Calculated properties

silicon (110) terminated by hydrogen on each top silicon atom, then given 1.6 more hydrogen atoms per nm², recoil ejection of SiH2 from the surface, T = 0 K, supercell area 1.25 nm², one trajectory following a 6.839 eV outward normal recoil of the whole SiH2 species, with its Si atom 1.30 Å deeper than the topmost atom and 2 Si–Si bonds to the surface by r2SCAN molecular dynamics => peak restoring force on the SiH2 group 3.65 eV/Å, distance risen by the SiH2 when the restoring force peaks 1.14 Å, SiH2 exit angle relative to the normal as it clears the surface 22 degrees, translational kinetic energy of SiH2 parallel to the surface at the moment of escape 0.08 eV, kinetic energy of the SiH2 group about its centre of mass as it comes free 0.04 eV, substrate kinetic energy as SiH2 escapes from the surface 0.49 eV